With PET-OMAD-S (machine-learned potential), we obtain for SnHf2Sr3O9 [P-3m1, #164] (ε_biax = +0.8% in the (0001) plane) a V/N of 13.7 Å³ per atom.